We ran r2SCAN meta-GGA on Sc₂Mo₃O₁₂ in Pbcn and found that its volume is 18.1 Å^3/atom.
When the Ni₆GeSi₂(112̄1) surface in P6̄2m (spin-unpolarized) is calculated with r2SCAN meta-GGA, the γ_surf is 1.75 J/m².